Computed values

## single Ti atom adsorbed on W(100)
RPBE results
remark: the same calculation in r2SCAN+rVV10 missed its lab check on metal adatoms
adsorption energy from the free atom (negative if bound): -5.394 eV

## single Ti atom adsorbed on Au(100)
RPBE results
remark: the same calculation in r2SCAN+rVV10 missed its lab check on metal adatoms; the adatom is metastable, as it's lower once it enters or rearranges the surface; functionals disagree on its spin
adsorption energy from the free atom (negative if bound): -4.116 eV